Computed values

Within PBEsol, Ti2W3N5 [Ama2] is found to have a theoretical density of 12.28 g cm⁻³, a decomposition energy (negative if stable) of -5 meV/atom and a Fermi-level density of states of 0.23 per eV per atom.

The (31-1) surface of Ta2FeOsAl2 [C2/m] was studied in r²SCAN, where its workfunction equals 4.52 eV.